Calculated properties

monoclinic Bi₃AsS₆ (P2₁/m) was studied in r2SCAN meta-GGA, where its non-SOC r2SCAN band gap equals 0.69 eV.

Within r2SCAN+rVV10, C18H14N2O4 (P-1) is found to have an energy above the convex hull of 194 meV atom⁻¹, a cohesive energy (E_coh) of 5.29 eV/atom and a density of 1.55 g/cm3.

Within r2SCAN+rVV10, orthorhombic NaLiCdBr₄ (Imma) is found to have a Li quadrupolar coupling magnitude of 0.021 MHz, a maximum lithium nuclear quadrupole resonance (NQR) frequency of 0.011 MHz, an EFG V_zz (Cd) of -4.85 ×10²¹ V/m² and a cadmium electric field gradient (EFG) asymmetry parameter of 0.12.

Within r2SCAN meta-GGA, monoclinic Sr₆Ag₃Ge₅ (Cm) is found to have an Ag 4d orbital occupancy per atom of 9.9, a barycentre of the filled part of the Ag 4d band referenced to the Fermi energy of -4.88 eV, a Ge 4s orbital occupancy per atom of 1.6, a barycentre of the filled part of the Ge 4s band referenced to the Fermi energy of -8.09 eV, a Ge 4p orbital occupancy per atom of 3.7 and a barycentre of the filled part of the Ge 4p band referenced to the Fermi energy of -1.86 eV.

Na2Y2NpSe6 (C2/m) was studied in r2SCAN+rVV10, where its distance between the nearest neptunium and selenium atoms equals 2.82 Å, its distance between the nearest yttrium and selenium atoms equals 2.86 Å and its distance between the nearest sodium and selenium atoms equals 3.00 Å.

Within r2SCAN+rVV10, orthorhombic KCuZrTeSe₂ (Cmcm) is found to have a K 3p orbital occupancy per atom of 6.0, a normalized first moment of the occupied K 3p projected density of states about the VBM of -14.88 eV, a Cu 3d orbital occupancy per atom of 9.7, a normalized first moment of the occupied Cu 3d projected density of states about the VBM of -3.06 eV, a Zr 4d orbital occupancy per atom of 2.8 and a Te 5s orbital occupancy per atom of 1.8.

Within r2SCAN meta-GGA, rhombohedral Pd₄Cu₃ (R3̄m) is found to have a heat of formation of -0.01 eV/atom.

monoclinic Sc₆Si₂TeSe₃ (C2/m) was studied in r2SCAN meta-GGA, where its PDOS(E_F) of scandium 3d orbitals per eV per atom of Sc equals 0.57, its PDOS(E_F) of silicon 3p orbitals per eV per atom of Si equals 0.072, its PDOS(E_F) of tellurium 5s orbitals per eV per atom of Te equals 0.003, its PDOS(E_F) of tellurium 5p orbitals per eV per atom of Te equals 0.072 and its PDOS(E_F) of selenium 4p orbitals per eV per atom of Se equals 0.046.

orthorhombic CaLa₃Mg₄ (Pmmm) was studied in r2SCAN meta-GGA, where its interband part of Im ε(ω) at a photon energy of 3 eV equals 9.1 and its interband part of Im ε(ω) at a photon energy of 5 eV equals 4.1.

Within r2SCAN meta-GGA, tetragonal Pt₄Cu₃Ga (P4/mmm) is found to have a heat of formation of -0.35 eV/atom.

Within r2SCAN meta-GGA, monoclinic Sc₈RhPt₂ (C2/m) is found to have an atomic volume of 20.6 Å³ per atom.

monoclinic Ag₂AsS₂ (C2/m) was studied in r2SCAN meta-GGA, where its second-order elastic constant C11 equals 49.8 GPa, its second-order elastic constant C12 equals 31.4 GPa, its second-order elastic constant C13 equals 33.9 GPa, its second-order elastic constant C22 equals 73.9 GPa, its second-order elastic constant C23 equals 55.3 GPa and its second-order elastic constant C33 equals 92.4 GPa.

Within r2SCAN meta-GGA, monoclinic La₂AuAl₂ (C2/m) is found to have an atomic volume of 25.7 Å³ per atom.

Within r2SCAN meta-GGA, trigonal MnCuSb₂ (P3̄m1) is found to have a bare intraband plasma frequency ħω_p of 4.75 eV, a lowest of the three principal unscreened plasma energies of 4.22 eV, a lowest plasmon energy of 15.77 eV, a quasi-static Q_LSPR (−ε_1/ε_2) at 633 nm of 0.51, a percentage of solar radiation absorbed by an opaque slab of 33 % and a visible light transmission (VLT) through a 10 nm film of 19 %.

Within r2SCAN meta-GGA, trigonal BiZnF₆ (P3̄1c) is found to have a PDOS(E_F) of bismuth 6s orbitals per eV per atom of Bi of 0.90, a PDOS(E_F) of bismuth 6p orbitals per eV per atom of Bi of 0.008, a PDOS(E_F) of zinc 3d orbitals per eV per atom of Zn of 0.12 and a PDOS(E_F) of fluorine 2p orbitals per eV per atom of F of 0.29.

Within r2SCAN meta-GGA, orthorhombic Sc₂NiP (Amm2) is found to have a L* value of 75, a CIELAB a* of -2, a b* (CIELAB color) of 1 and a CIELAB chroma C* of 2.

Pu2Br3F (C2/m) was studied in r2SCAN+U, where its net spin moment equals 2.00 μB per atom.

cubic NbMoMn₄ (F4̄3m) was studied in r2SCAN meta-GGA, where its bulk modulus B equals 117 GPa.

Sr6Al2Sn (Immm) was studied in r2SCAN meta-GGA, where its atomic volume equals 39.3 Å³ per atom.

Within r2SCAN meta-GGA, orthorhombic AlCrS₃ (Pnma) is found to have a G of 25.6 GPa, a tensile modulus of 64.4 GPa, a Poisson's ratio of 0.26, a density of 2.82 g/cm3, a hydrostatic bulk modulus of 43.5 GPa and an A_U of 1.2.

Within r2SCAN+rVV10, hexagonal LiBaSb (P6₃/mmc) is found to have a Ba quadrupolar coupling magnitude of 12.8 MHz, a maximum barium nuclear quadrupole resonance (NQR) frequency of 6.40 MHz, an EFG V_zz (Sb) of 1.16 ×10²¹ V/m², an antimony electric field gradient (EFG) asymmetry parameter of 0.00, a Sb quadrupolar coupling magnitude of 15.2 MHz and a maximum antimony nuclear quadrupole resonance (NQR) frequency of 4.57 MHz.

MgIr2Zn (C2/m) was studied in r2SCAN meta-GGA, where its (ρλ)_max (worst transport axis) equals 18.3 ×10⁻¹⁶ Ω m².

tetragonal Fr₄TcO₅ (I4) was studied in r2SCAN meta-GGA, where its absolute local spin moment on Tc including SOC equals 0.44 Bohr magnetons and its spin contribution to the total magnetic moment with SOC equals 1.00 μB per formula unit.

Within r2SCAN+rVV10, orthorhombic KNa₂Sn₂I₇ (Imm2) is found to have an energy above the convex hull of 45 meV atom⁻¹, a cohesive energy (E_coh) of 2.68 eV/atom, a density of 4.11 g/cm3 and a DFT+SOC formation energy of -0.975 eV/atom.

YMg30MnO32 (P4/mmm) was studied in r2SCAN+U, where its distance between the nearest magnesium and oxygen atoms equals 2.04 Å, its distance between the nearest manganese and oxygen atoms equals 2.20 Å and its distance between the nearest yttrium and oxygen atoms equals 2.20 Å.

orthorhombic Sr₂InGaS₅ (Cmc2₁) was studied in r2SCAN meta-GGA, where its ratio of bulk modulus to shear modulus equals 2.34, its longitudinal wave speed c_L equals 4.39 km/s, its shear wave velocity equals 2.29 km/s, its average acoustic velocity equals 2.56 km/s, its Debye temperature θ_D equals 267 K and its minimum lattice thermal conductivity equals 0.61 W/mK.

Within r2SCAN meta-GGA, AuCu3-type ScIn₃ is found to have a mean Bader charge on scandium atoms of 1.37 e and a mean Bader charge on indium atoms of -0.46 e.

monoclinic HfTa₅C₄ (C2/m) was studied in r2SCAN meta-GGA, where its second-order elastic constant C44 equals 157 GPa, its second-order elastic constant C55 equals 99.8 GPa, its second-order elastic constant C66 equals 129 GPa, its second-order elastic constant C15 equals -9.1 GPa, its second-order elastic constant C25 equals -4.0 GPa and its second-order elastic constant C35 equals 18.7 GPa.

monoclinic LaAuS₂ (P2₁/m) was studied in r2SCAN+rVV10, where its energy above the convex hull equals 140 meV atom⁻¹, its cohesive energy (E_coh) equals 5.05 eV/atom, its density equals 6.01 g/cm3 and its DFT+SOC formation energy equals -1.490 eV/atom.

rhombohedral SnNb(PO₄)₃ (R3c) was studied in r2SCAN meta-GGA, where its heat of formation equals -2.43 eV/atom.

Within r2SCAN+rVV10, monoclinic C₁₀H₇ClN₂O₂ (P2₁) is found to have a N 2p orbital occupancy per atom of 3.5, a normalized first moment of the occupied N 2p projected density of states about the VBM of -4.62 eV, a Cl 3p orbital occupancy per atom of 5.1 and a normalized first moment of the occupied Cl 3p projected density of states about the VBM of -3.53 eV.

tetragonal Mn₂ZrS₄ (P4₁22) was studied in r2SCAN meta-GGA, where its rate of change of the band gap with pressure equals -57.4 meV/GPa, its computed band gap volume deformation potential equals 4.02 eV, its computed volume deformation potential of the minimum direct band gap equals 3.99 eV, its logarithmic volume derivative of the magnetic moment equals 0.25 and its hydrostatic bulk modulus equals 70.1 GPa.